Computed values

Calculations on monoclinic Co3TiScLu in C2/m with vdW-DF yield a DOS within ~0.4 eV of EF of 0.680 states/eV per atom, a spin polarization ratio near the Fermi energy of 8.08 % and a largest on-site spin moment of 0.531 Bohr magnetons.

Calculations on monoclinic Pt2SnS2Te3Se in Cm with rVV10 yield a DOS within ~0.4 eV of EF of 0.299 states/eV per atom, a Voigt–Reuss–Hill shear modulus of 24.51 GPa, a Young's modulus (Voigt–Reuss–Hill average) of 62.09 GPa, a highest zone-center phonon frequency of the computed cell of 268.4 cm-1, an alloy formation enthalpy from the C2/m parent compounds SnPt2S2Se4 and SnPt2S2Te4 of 19.34 meV/atom and a Poisson's ratio νH in the Hill approximation of 0.266.

Calculations on rhombohedral MoTe3S8 in R-3m with HSE06 yield a DOS within ~0.4 eV of EF of 0.170 states/eV per atom, a spin polarization ratio near the Fermi energy of 99.07 % and a largest on-site spin moment of 1.721 Bohr magnetons.

Calculations on tetragonal SnCu4 in I4/m with optPBE-vdW yield a DOS within ~0.4 eV of EF of 0.280 states/eV per atom and a highest zone-center phonon frequency of the computed cell of 185.6 cm-1.

Calculations on tetragonal Ni2La2Ca4SrBa in I4/mmm with WC yield a DOS within ~0.4 eV of EF of 0.971 states/eV per atom.

With r2SCAN-L, we obtain for hexagonal Hf3WTe8 in P-6m2 a DOS within ~0.4 eV of EF of 0.288 states/eV per atom.

With r²SCAN, we obtain for TiV2Co6Sn3 in Immm a DOS within ~0.4 eV of EF of 0.413 states/eV per atom, a spin polarization ratio near the Fermi energy of 96.02 % and a largest on-site spin moment of 1.226 Bohr magnetons.

Calculations on orthorhombic Mo3TaZr in Fmm2 with LDA yield a DOS within ~0.4 eV of EF of 0.828 states/eV per atom.

With OFR2, we obtain for tetragonal PdFeSc2 in P4/mmm a DOS within ~0.4 eV of EF of 0.410 states/eV per atom.

Calculations on orthorhombic CoRuMoSi3 in Pmm2 with HSE06 yield a DOS within ~0.4 eV of EF of 0.328 states/eV per atom.

Calculations on orthorhombic Ni2YGeSb in Fmm2 with GGA-PBEsol yield a DOS within ~0.4 eV of EF of 0.546 states/eV per atom and a highest zone-center phonon frequency of the computed cell of 274.0 cm-1.

Calculations on Hf4IrAu in P4/mmm with optB88-vdW yield a DOS within ~0.4 eV of EF of 0.585 states/eV per atom.